Calculated properties

[HISS] rhombohedral CrRb3O3F3 (R3, No. 146), lattice parameters set to Rb3MoO3F3 values: calculated minimum vertical band gap = 4.929 eV